Calculated properties

According to rSCAN, BaAu2AlGa (Pmm2) (1 + 1 superlattice) has an atomic volume of 22.8 Å³/atom.
At the DFT (PBEsol) level, Ni2CuPb (Pmmn, No. 59) shows an electronic density of states near the Fermi level (within about 0.4 eV) of 0.578 states/eV per atom.
According to PET-OMat-S (machine-learned potential), HfZrTiAlN (Amm2, No. 38) (superlattice with a 1 + 1 repeat) has a Θ_D (elastic) of 444.6 K.
At the r2SCAN meta-GGA level, RbHSO3 (P-1, No. 2) shows a computed band gap of 5.33 eV.
According to r2SCAN meta-GGA, YSi2 (P6/mmm) has an enthalpy of formation of -0.56 eV/atom.
At the SevenNet-l3i5 (machine-learned potential) level, Ba2ZnHgO4 (P2/m, No. 10) (superlattice with a 1 + 1 repeat) shows an atomic volume of 24.2 Å³/atom.
At the r2SCAN meta-GGA level, Cd3Zn3SeSTe4 (P1, No. 1) (superlattice with a 2 + 2 repeat) shows an enthalpy of formation of -0.60 eV/atom.
According to MACE-MPA-0+D3(BJ) (machine-learned potential), BaSrCaSnO (Pmm2) (2 + 2 superlattice) has an atomic volume of 27.2 Å³/atom.
According to PET-OMAD-S (machine-learned potential), Rb2InGaAs2H2 (P3m1) (3 + 3 superlattice) has an atomic volume of 24.2 Å³/atom.
At the PET-OMat-S (machine-learned potential) level, Pt10SnPb (Pmmm, No. 47) (superlattice with a 1 + 1 repeat) shows a K_0 of 195 GPa.
At the r2SCAN meta-GGA level, PbSeS (P21212, No. 18) (superlattice with a 2 + 2 repeat) shows a median photon energy of the optical transitions of 3.722 eV.
According to r2SCAN meta-GGA, ordered Ba0.5Sr0.5Pb2 (P21/m, No. 11) (superlattice with a 2 + 2 repeat) has a crystal density of 7.983 g/cc, an average nearest-neighbor distance of 3.205 Å, a lattice constant a of 5.369 Å, a lattice parameter b of 4.909 Å, a cell parameter along the c axis of 16.63 Å and a conventional-cell β of 90.92 degrees.